DFT results

La₄PtZn₃ in P4/mmm by r2SCAN meta-GGA → per-atom electron population of the occupied Zn(3d) states 9.9, Zn 3d-band center vs. E_F (occupied states) -7.16 eV